First-principles data

According to SevenNet-0 (machine-learned potential), gallium-site iron (site 3 of 4) in Ga4Al3P2As5 (No. 160) (1 of 12 replaced) has an energy of substitution of 1.47 eV.
At the DFT (r2SCAN) level, Ti substituting for U in LiCaUF8 (I-4) (1 in 4) shows an energy of substitution of 3.99 eV.
According to DFT (PBEsol), Se substituting for I in a sheet of La2GeI2 (1 in 14) has an energy of substitution of 0.72 eV.
At the GAM level, sulfur-site selenium (site 2 of 3) in Ba2Sn3S8 (No. 12) (1 of 16 replaced) (remark: doubtful: it includes the strain energy of another functional's geometry) shows an energy of substitution of 0.16 eV.